Calculated properties

PBE+D3 gives Mg₅ZnO₆ (Cmmm, #65) a computed largest energy gap near the Fermi level of 2.868 eV and a computed E_LUMO − E_HOMO of 2.868 eV.

HSE predicts that Ta substituting for W in WMoO6 (P4mm) (1 in 4) has a computed largest energy gap near the Fermi level of 0.937 eV, a computed E_LUMO − E_HOMO of 0.000 eV, a net μ_spin per cell of 1 μB and a largest local magnetic moment (spin contribution) of 0.102 μB.

PBEsol+D3(BJ) gives In₂GaAlO₆ (R3, #146) a computed largest energy gap near the Fermi level of 1.782 eV and a computed E_LUMO − E_HOMO of 1.782 eV.

GGA-PBE gives a neutral N vacancy (site 8 of 12) in In4YGaAl6N12 (P1) (24-atom cell) a computed largest energy gap near the Fermi level of 1.617 eV and a computed E_LUMO − E_HOMO of 0.000 eV.

r2SCAN+D3(BJ)-ATM gives a neutral Al monovacancy in In₂GaAlSb₄ (P1, #1) (supercell size: 32 atoms) (remark: doubtful: the moment doesn't fit the electron count, so bands are partly filled on this k-mesh) a computed largest energy gap near the Fermi level of 0.223 eV and a computed E_LUMO − E_HOMO of 0.000 eV.

r²SCAN predicts that As substituting for O in Li8S3O (Pm-3m) (1 in 4) has a computed largest energy gap near the Fermi level of 2.606 eV and a computed E_LUMO − E_HOMO of 0.000 eV.

GGA-PBE predicts that a neutral Al monovacancy in ScAlN₂ (Pna2₁, #33) (supercell size: 32 atoms) has a computed largest energy gap near the Fermi level of 2.122 eV and a computed E_LUMO − E_HOMO of 0.270 eV.

GGA-PBE gives InGa2Al3As6 (P1) a computed largest energy gap near the Fermi level of 0.639 eV and a computed E_LUMO − E_HOMO of 0.639 eV.